First-principles data

Within r2SCAN, HgPt₄Te₃ (#8) is found to have a magnetic moment of 0.00 μB per atom.
orthorhombic nickel monogermanide (#62) was studied in PBEsol, where its magnetic moment equals 0.00 μB per atom.
a (001)-oriented NNd₃S₃ surface (#62) was studied in r2SCAN, where its surface energy equals 0.52 J/m².
Within r2SCAN, KMo2O5 (Pnma) is found to have a density of 4.63 g/cm³, an energy above competing phases of 128 meV/atom and a cohesive energy of 5.35 eV/atom.
Within RPBE, a (0001)-oriented Hg₂Mg₅Rh₄ surface (#166) is found to have an adsorption energy of Cl by RPBE of -1.39 eV.
Within r2SCAN, Ni₃RhTe₂ (#99) is found to have a formation energy of -0.02 eV per atom.
Hf3Pt12In (P4/mmm) was studied in r2SCAN, where its density equals 19.33 g/cm³, its energy above competing phases equals -2 meV/atom, its cohesive energy equals 6.61 eV/atom and its states at Fermi level equals 0.29 per eV per atom.
a (101)-oriented tetragonal lead tungsten oxide surface was studied in r2SCAN, where its surface energy equals 0.33 J/m².
Within r2SCAN, AsFe₆Ge (#187) is found to have a magnetic moment of 1.98 μB per atom.
Within r2SCAN+rVV10, Ba₂Ge₃Ru (#189) is found to have a formation energy of -0.50 eV per atom.
Ca₆IrSr (#15) was studied in r2SCAN, where its formation energy equals -0.16 eV per atom.
Within r2SCAN, AcF₅Rb₂ (#63) is found to have a formation energy of -3.67 eV per atom.